Compound	Symmetry	Theory	Result
ordered InGaTe0.5S2.5	Cm	r²SCAN+D3(BJ)	average distance from Te to its 2 nearest neighbors 2.574 angstrom; average distance from S to its 2 nearest neighbors 2.416 angstrom
Al2TeS2	Cc	r2SCAN meta-GGA	average distance from Te to its 2 nearest neighbors 2.523 angstrom; average distance from S to its 2 nearest neighbors 2.312 angstrom
NaAlSnTe3Se	P1	r2SCAN meta-GGA	average distance from Te to its 2 nearest neighbors 2.696 angstrom
ordered Ga1.5Al0.5Se0.5Te2.5	Cm	r2SCAN meta-GGA	average distance from Te to its 2 nearest neighbors 2.643 angstrom
ordered BaGa2Te0.5Se3.5	Pm	HSE06 hybrid DFT	average distance from Te to its 2 nearest neighbors 2.612 angstrom; average distance from Se to its 2 nearest neighbors 2.430 angstrom
SiTeS	I212121	r2SCAN meta-GGA	average distance from Te to its 2 nearest neighbors 2.507 angstrom